r2SCAN predicts that Zr5MoRu4 (space group P4/mmm) (remark: metallic, and in good metals electrons carry most of the heat) has a B/G ratio of 2.30, a speed of sound (longitudinal) of 5.67 km s⁻¹, a transverse sound velocity of 2.97 km s⁻¹, an average sound speed v$_{avg}$ of 3.33 km s⁻¹, a Debye temperature of 381 K and an amorphous limit of the lattice thermal conductivity of 0.96 W m⁻¹ K⁻¹.

r2SCAN predicts that LaPd$_2$O$_4$ (space group #88) has a N_5d(E$_F$) of La in states/(eV·La atom) of 0.055, a N_4f(E$_F$) of La in states/(eV·La atom) of 0.032, a N_4d(E$_F$) of Pd in states/(eV·Pd atom) of 1.04 and a N_2p(E$_F$) of O in states/(eV·O atom) of 0.35.

r²SCAN+rVV10 predicts that K3Sc3NpS8 (space group R-3m) has an electric field gradient V$_{zz}$ at K of -2.22 ×10²¹ V/m², an EFG asymmetry (K) of 0.62, a modulus of the potassium nuclear quadrupole coupling e²Qq/h of 3.24 MHz, a highest-frequency K NQR line of 1.72 MHz, an electric field gradient V$_{zz}$ at Sc of 0.43 ×10²¹ V/m² and an EFG asymmetry (Sc) of 0.74.

r2SCAN gives Gd$_3$WO$_6$(BO$_3$) (space group #173) a hole effective mass in the ab plane of 9.0 m_e and a m$_h$* (∥ c) of 1.8 m_e.